Simulation summary

Compound & Space group & Method & Thermal expansion coefficient along the a axis at 300 K [10⁻⁶/K] & Linear thermal expansion coefficient α_b at 300 K [10⁻⁶/K] & c-axis CTE at 300 K [10⁻⁶/K] & experiment \\
\hline
Sr6GaN5 & P63/mcm & r²SCAN & 11.4 & 11.4 & 13.6 & - \\
WC-type ruthenium monoboride & - & r²SCAN & 5.4 & 5.4 & 5.0 & - \\
ordered ZnSe0.5S0.5 & P-4m2 & r²SCAN & 7.8 & 7.8 & 7.4 & - \\
kesterite CZTS & - & r²SCAN & 10.0 & 10.0 & 9.5 & - \\
hafnium disulfide & R-3m & r2SCAN+rVV10 & 8.7 & 8.7 & 11.5 & - \\
Mn3Al10 & P63/mmc & r²SCAN & 12.4 & 12.4 & 16.5 & - \\
double perovskite strontium yttrium ruthenate & - & r²SCAN & 14.5 & -0.5 & 13.5 & - \\
pekovite (SrSi2B2O8) & - & r²SCAN & 6.6 & 4.9 & 2.3 & - \\
HfTi2N & Cmmm & r²SCAN & 5.9 & 7.5 & 4.3 & - \\
ZrO2 & Pca21 & r²SCAN & 9.4 & 6.3 & 7.0 & ZrO2 (phase not stated): linear thermal expansion coefficient 10.5 10⁻⁶/K (engineering ceramic); ZrO2 (tetragonal, P42/nmc): linear thermal expansion coefficient 11.4 10⁻⁶/K (along c, yttria-stabilised) \\
CuAu-ordered GaAs0.5P0.5 & P-4m2 & r²SCAN & 5.8 & 5.8 & 6.1 & GaAs0.5P0.5 (alloy, F-43m): linear thermal expansion coefficient 5.91 10⁻⁶/K (lattice constant measurements) \\
C49 titanium disilicide & Cmcm & r²SCAN & 10.0 & 11.9 & 6.4 & TiSi2 (C49, Cmcm): linear thermal expansion coefficient 10.9 10⁻⁶/K (343 to 643 K, from film stress on Si and sapphire substrates, substrate curvature) \\
Zr2Ga & I4/mcm & r²SCAN & 6.3 & 6.3 & 15.2 & - \\
V2C & P-3m1 & r²SCAN & 5.8 & 5.8 & 4.5 & - \\
Y3Pd2Si3 & Cmcm & r²SCAN & 6.9 & 13.0 & 17.6 & - \\
Ca2YW2O8(AsO4) & I41/a & r²SCAN & 8.3 & 8.3 & 16.4 & - \\